We ran transition-state theory on r2SCAN+rVV10 on the reaction Ru(dmbd)(CO)3 → Ru(dmbd)(CO)2* + CO* (Ru(dmbd)(CO)3 = tricarbonyl(2,3-dimethylbutadiene)ruthenium) at a full inhibitor layer of bis(dimethylamino)dimethylsilane (bound by SiMe2(NMe2)2 → SiC6H17N2* + ½ H2; 1.9 per nm²) on clean ruthenium (0001) surface (1.57 nm² supercell, gas pressure 10 Pa) (remark: not checked against measurements; from a constrained structure, not a true saddle; the inhibitors move aside, over an unknown barrier; the top may be a constrained point on the way into the layer; with estimated vibrations) and found that its log₁₀ of the Arrhenius prefactor for the surface reaction starting from the adsorbed state, in s⁻¹, at 250 °C is 12.1 and its log10 of the first-order rate constant for reaction of the adsorbed species, in s⁻¹, at 250 °C is -0.5.